Simulation summary

the reaction Al(C2H5)(CH3)* → Al(C2H5)* + CH3* on Al-terminated Al3Ti(110) / harmonic transition-state theory on optB88-vdW//rev-vdW-DF2 (remark: the same calculation in rev-vdW-DF2 missed its lab check on barriers; no saddle, as the path falls straight to the products) / log10 kf(200 °C) in s⁻¹ 11.4 / log10 kf(300 °C) in s⁻¹ 11.5 / log10 kf(400 °C) in s⁻¹ 11.6 / log10 of the backward rate constant in site⁻¹ s⁻¹ at 300 °C and unit coverages 11.5
HfZrO4 (space group Cmmm), interstitial P atom (P_i) / HSE06 (remark: a lower state may be missing; a further charge may be stable; this method missed its lab check) / highest stable charge q 5 e / lowest stable net charge -5 e
hydroxylated α-Al2O3(0001) with a bridging OH density of 15.3 nm⁻², band of the rock of SiH3 bonded to O (the lower in wavenumber of 2 such; one mode per cell) at the reacting site after the step O-H* + SiH3(NSi2H6) → O-SiH3* + disilazane, cell area 1.4 nm² / r2SCAN+rVV10 (remark: not checked against measurements; the product may have lower forms) / infrared intensity I⊥ (per cell, field perpendicular to the surface plane) 0.0 km/mol
a-Ga2O3, O atom (bonded to 3 Ga; 3.96 Å from the defect) (the lower in shift of 2 such) at an O vacancy (charge +2; the missing O was bonded to 3 Ga; nearest metals Ga at 1.7 Å, Ga at 2.0 Å, Ga at 2.0 Å, Ga at 3.0 Å and Ga at 3.5 Å) / r²SCAN (remark: not checked against measurements; a learned potential made the glass; includes a lasting rearrangement of the glass; without the cell's charged background, about 0.2 eV higher per unit of positive charge; with the core hole its sign may differ) / initial-state ΔBE(O 1s) vs. the O mean in the defect-free film -0.27 eV / defect-induced initial-state shift in the O 1s binding energy of the same atom 0.17 eV
gaseous Rh(acac)(CO)⁺, doublet, cation of: (acetylacetonato)(carbonyl)rhodium / ωB97X-D3(BJ) / zero-point vibrational energy 3.334 eV
the fcc Rh(111) / CsCl-type NiAl(110) junction, listed from the bottom up, matched at 13:7 surface cells, strained by up to 0.8%, close-packed rows parallel / r²SCAN (remark: an idealized interface) / net Bader charge of the lower Rh normalized to interface area -6.7 e/nm² / upper-NiAl net Bader charge per unit area 6.7 e/nm²
amorphous In-Ga-Zn oxide (In:Ga:Zn = 1:1:2), O atom (bonded to 1 In, 1 Ga and 3 Zn; to 1 In, 1 Ga and 2 Zn without the defect; 3.93 Å from the defect) at an O vacancy (charge 0; the missing O was bonded to 1 In, 1 Ga and 2 Zn; nearest metals Zn at 1.6 Å, In at 1.9 Å, Zn at 2.3 Å, Ga at 2.5 Å and Zn at 3.2 Å) / HSE06 on r2SCAN geometries (remark: such values missed their lab check; a learned potential made the glass; it may ionize in a larger cell; includes a lasting rearrangement of the glass) / ¹⁷O quadrupole coupling constant (C_Q) -1.98 MHz
bare Rh(111) slab, surface Rh atom (bonded to 9 Rh, and to C of the adsorbate; 0.1 Å above the adsorbate-free surface's top heavy atom; one of 6 alike) beside reacted W(CO)6 (split into C4O4W (on Rh) and 2 × CO (on Rh)), surface coverage 1.01 nm⁻² / r2SCAN+rVV10 (remark: other products may be lower) / minimum Rh–Rh bond length 2.63 Å / upper end of the Rh–Rh bond-length range 2.73 Å / length of the Rh-C bond to the adsorbed species 2.08 Å
amorphous BN with sp² bonding, reaction B-N + H2 → B-H + H-N of one molecule with one B-N bond, single typical site: bond length 1.45 Å, B under attack with 3 N neighbors, departing N with 3 B neighbors and angles to the bond of 116° and 130° / PBE0-D3(BJ) on r2SCAN+rVV10 geometries (remark: the glass is a bond-switching model) / calculated Eg(Γ) before the molecule arrives 4.03 eV / calculated Γ-point electronic gap of the cell in the initial state (molecule in place, not yet reacted) 4.15 eV
MeSO3H adsorbed on amorphous Si2N2O with 1.7 NH2, 3.4 OH and 3.4 NH per nm², 0.85 intact molecules per nm² / rev-vdW-DF2//r2SCAN+rVV10 (remark: not checked against measurements; one small patch, and a learned potential made the glass; the surface is metastable, as it has a lower form; at best metastable, as a reacted form is lower in r2SCAN+rVV10) / energy of adsorption, negative when adsorption is favorable -1.06 eV
bare Cu(111) slab, Cl atom (bonded to 3 Cu of the surface) of reacted MoOCl4 (split into Cl3MoO (on Cu) and Cl (on Cu)), surface coverage 1.14 nm⁻² / r2SCAN ΔSCF on r2SCAN+rVV10 geometries (remark: its lab check passed, but had no case like this; other products may be lower) / Cl 2p3/2 core-level binding energy (CLBE, Fermi-level reference, aligned to one measured peak) 198.20 eV
monoclinic ZrO2(-111) hydroxylated to 4.5 bridged OH groups/nm², surface O atom (bonded to 2 H and Zr; donating an H bond to Br; 1.0 Å above the adsorbate-free surface's top heavy atom) beside reacted HBr (split into Br (on Zr) and H (on O)), surface coverage 0.75 nm⁻² / PBEsol ΔSCF on r2SCAN+rVV10 geometries (remark: its lab check passed, but had no case like this; other products may be lower) / O 1s XPS peak position on a binding-energy scale zeroed at the adsorbate-free surface's vacuum level and calibrated with one measured line 538.28 eV / O 1s binding energy shift relative to the substrate peak 3.45 eV
amorphous gallium-zinc oxide (2:1 Ga:Zn), O atom (bonded to 2 Ga and 1 Zn; 3.95 Å from the defect) at interstitial H (charge +1; as a hydroxyl; nearest metals Zn at 2.2 Å, Zn at 2.4 Å, Zn at 2.5 Å, Ga at 2.7 Å and Zn at 2.9 Å) / HSE06 on r2SCAN geometries (remark: such values missed their lab check; a learned potential made the glass) / ¹⁷O quadrupole coupling constant (C_Q) 5.80 MHz
reaction [Ru(H2O)6]²⁺ + C2H3N3 ⇌ [Ru(C2H3N3)(H2O)5]²⁺ + H2O in aqueous solution, ligand, in any protonation state: 1,2,4-triazole / PBE0-D3(BJ)/SMD//B3LYP-D4 with no outer waters (remark: the same calculation in ωB97M-V/SMD missed its lab check; the method's mean absolute error on like measurements is 8.8 log units) / lg K for complex formation at 25 °C 9.7
methylated amorphous SiO2 (a model of SiOCH), with 2.8 Si-CH3 and 1.4 OH per nm², trimethoxy(propyl)silane adsorbed, 1.45 nm² cell / transition-state theory on ωB97M-V//r2SCAN+rVV10 (remark: not checked against measurements; one patch of a glass that a learned potential made; the slab may have a lower form) / Arrhenius activation energy for molecular desorption (250 °C) 0.95 eV / log10 of the molecular desorption rate constant in s⁻¹ at 150 °C 8.3 / log10 of the molecular desorption rate constant in s⁻¹ at 250 °C 10.5 / log10 of the molecular desorption rate constant in s⁻¹ at 350 °C 12.0 / log10 of the molecular desorption rate constant in s⁻¹ at 450 °C 13.0
the reaction Ru(Me-amd)(CO)2* → Ru(Me-amd)(CO)* + CO* on Ru(0001), Me-amd: N,N'-dimethylacetamidinate / harmonic transition-state theory on rev-vdW-DF2 (remark: this method missed its lab check on barriers) / log10 kf(200 °C) in s⁻¹ 7.8 / log10 kf(300 °C) in s⁻¹ 8.8 / log10 kf(400 °C) in s⁻¹ 9.5 / log10 of the backward rate constant in site⁻¹ s⁻¹ at 300 °C and unit coverages 7.1